First-principles data

| compound | case | theory | remark | preferred charge state for a Fermi level at the valence band top of amorphous InGa3Zn2O8 [e] |
|---|---|---|---|---|
| O vacancy with extra NH, near the a-HfO2/a-InGa3Zn2O8 interface | 0.2 Å from interface 1 on the amorphous HfO2 side | HSE06 | one site in one model; shallow levels aren't counted; the passivant doesn't stay bonded at the defect; includes a wider rearrangement of the stack; a more oxidized form may be more stable | 6 |